First-principles data

MS0 run on hexagonal AlCuMg14 in P-6m2, No. 187, neutral aluminum antisite on the magnesium site (next to 2 Cu and 10 Mg), 48-atom cell (remark: doubtful) finished: N(E) within ~0.4 eV of E_F = 0.322 states/eV per atom
PBEsol run on rhombohedral BiCs6SbTe6 in R3m, No. 160 finished: formation energy = -0.76 eV atom⁻¹
LDA run on cubic CaSiO3 perovskite, palladium atom occupying a calcium lattice site, 12.5% Pd finished: net spin magnetic moment per cell = 1.997 μB, largest local magnetic moment (spin contribution) = 1.225 μB
rev-vdW-DF2 run on triclinic GaAuBrI3 in P1, No. 1, two-dimensional crystal, 1 layer (remark: doubtful) finished: ionization energy = 6.38 eV
PBEsol run on tetragonal Co2Fe3(1 1 0) in P4/mmm, No. 123, 4.0 Å film finished: net spin moment = 2.32 μB/atom
PBEsol run on MgNi2IrO6 in R3, neutral Ar interstitial, 40-atom cell (remark: doubtful: the moment doesn't fit the electron count, so bands are partly filled on this k-mesh) finished: N(E) within ~0.4 eV of E_F = 0.556 states/eV per atom, spin polarization near the Fermi level = 16.08 %, net spin magnetic moment per cell = 4.881 μB, largest local magnetic moment (spin contribution) = 0.817 μB
r2SCAN run on Ti2InN, (11-20) film, about 9 Å thick (on the ordered crystal's own axes) finished: N(E) within ~0.2 eV of E_F = 0.535 states/eV per atom
r2SCAN run on InAl2NAs2 in I-4m2, neutral N vacancy, 30-atom cell, from the pure elements finished: defect formation enthalpy ΔH_f = 2.56 eV
HISS run on Ba2Ga3Sn5 in P-4m2 finished: N(E) within ~0.4 eV of E_F = 0.335 states/eV per atom
PBEsol run on Sr2HfBiO6 in P21/c, (010) surface, 11.9 Å film finished: electron affinity = 4.07 eV
MS-B86bl run on tetragonal Sn2InAg in P4/mmm, No. 123 (remark: doubtful: it includes the strain energy of another functional's geometry) finished: formation energy = 0.01 eV atom⁻¹
rSCAN run on cubic PtSnGe in F-43m, No. 216, neutral tin monovacancy, 24-atom cell finished: N(E) within ~0.4 eV of E_F = 0.338 states/eV per atom
rev-vdW-DF2 run on Ir7Al in Fm-3m, neutral Al vacancy, 32-atom cell (remark: doubtful) finished: N(E) within ~0.4 eV of E_F = 0.826 states/eV per atom
HISS run on monoclinic VNaCs2O4 in P21/m, No. 11, neutral cesium monovacancy (7-fold site), 32-atom cell finished: calculated maximum gap around the Fermi energy = 4.086 eV, calculated HOMO-LUMO energy gap ΔE_HL = 0.802 eV, net spin magnetic moment per cell = 1 μB, largest local magnetic moment (spin contribution) = 0.561 μB
r2SCAN run on trigonal VNb2TaC2(11-20) in P3m1, No. 156, 7.7 Å film finished: workfunction = 3.42 eV
r2SCAN run on In2S3 in R-3c, Bi substituting for S, 1 in 18 finished: energy of substitution = 2.91 eV
HISS run on zincblende HgSe in F-43m, No. 216 finished: calculated maximum gap around the Fermi energy = 0.215 eV, calculated HOMO-LUMO energy gap ΔE_HL = 0.215 eV [observed: band gap 0.0 eV (zero-gap material)]
MACE-MPA-0 (machine-learned potential) run on hexagonal Zr4C2TeSe in P-6m2, No. 187 finished: single-crystal elastic constant C44 = 96.70 GPa, isotropic Poisson ratio (VRH) = 0.258, polycrystalline longitudinal sound velocity = 6.112 km/s, shear sound speed (polycrystalline) = 3.489 km/s, elastic Debye temperature θ_D = 445.8 K
r2SCAN+rVV10 run on trigonal InNi2PdSb in P3m1, No. 156, neutral indium antisite on the palladium site, 30-atom cell finished: N(E) within ~0.4 eV of E_F = 0.463 states/eV per atom
SevenNet-0 (machine-learned potential) run on Zr2Ni3CuGa2 in P3m1, (11-20) surface, 10.2 Å film finished: surface energy per unit area = 1.40 J/m2
mBJ run on monoclinic TlCsO2 in C2/m, No. 12 (remark: doubtful) finished: harmonic average of the effective mass of holes over crystal directions = 1.299 mₑ
HSE06+D3(BJ) run on monoclinic SO3 in P21/c, No. 14 finished: calculated maximum gap around the Fermi energy = 7.439 eV, calculated HOMO-LUMO energy gap ΔE_HL = 7.439 eV
HSE06 run on trigonal Al3Au2IrHf3 in P31m, No. 157, neutral hafnium antisite on the gold site, 27-atom cell finished: N(E) within ~0.4 eV of E_F = 0.401 states/eV per atom
r2SCAN run on Mo2CoNiSi2 in R3m, (11-20) surface, 3.9 Å film finished: N(E) within ~0.2 eV of E_F = 0.782 states/eV per atom